Computed values

DFT (r2SCAN) run on amorphous indium gallium oxide with an atomic In:Ga ratio of 2:1, O atom (bonded to 4 In; 3.27 Å from the defect) at interstitial H (charge +1; as a hydroxyl; nearest metals In at 2.5 Å, Ga at 2.6 Å, In at 2.6 Å, Ga at 2.8 Å and In at 2.8 Å) (remark: not checked against measurements; a learned potential made the glass; without the cell's charged background, about 0.2 eV higher per unit of positive charge; with the core hole its sign may differ) finished: initial-state O 1s binding-energy shift (relative to its element's mean in the defect-free film) = -0.14 eV, initial-state O 1s binding-energy shift (relative to the same atom without the defect) = 0.01 eV